DFT results

formula & case & functional & remark & result \\
\hline
pair of neutral B and Te atoms in vacuum & lowest electronic state found, spin-unrestricted & scalar-relativistic r²SCAN & - & ⟨S²⟩ value at R = 1.6 Å 0.77; ⟨S²⟩ value at R = 1.8 Å 0.78 \\
reaction MoCl$_4$* + H* → MoCl$_3$* + HCl* on Mo(110) precovered with 10.7 H per nm² & 1.12 nm² cell & harmonic transition-state theory on RPBE//rev-vdW-DF2 & it may split as it lands; the barrier may be too high, as the path starts above the reactants' lowest state; only an estimate, as no saddle converged; may be too fast, as any rise to the separated fragments isn't counted & log₁₀(k$_1$/s⁻¹), forward step, per site with θ = 1 for each adsorbed reactant, T = 200 °C -11.0; log₁₀(k$_1$/s⁻¹), forward step, per site with θ = 1 for each adsorbed reactant, T = 300 °C -6.6; log₁₀(k$_1$/s⁻¹), forward step, per site with θ = 1 for each adsorbed reactant, T = 400 °C -3.6 \\